1. a C vacancy with added 3 H near the interface of nitrided SiO2 on the polar faces of 4H-SiC, 3.8 Å into the 4H-SiC from interface 1, the Si face, (0001), of 4H-SiC against nitrided SiO2: DFT (r2SCAN) (remark: one site in one model; not checked against measurements) binding energy (positive if bound) relative to 3 separate atoms of interstitial H 4.9 Å into the 4H-SiC (Fermi level at the VBM of 4H-SiC) 2.61 eV, binding energy (positive if bound) relative to 3 separate atoms of interstitial H 4.9 Å into the 4H-SiC (Fermi level at mid-gap of 4H-SiC) 7.54 eV, binding energy (positive if bound) relative to 3 separate atoms of interstitial H 4.9 Å into the 4H-SiC (Fermi level at the CBM of 4H-SiC) 3.25 eV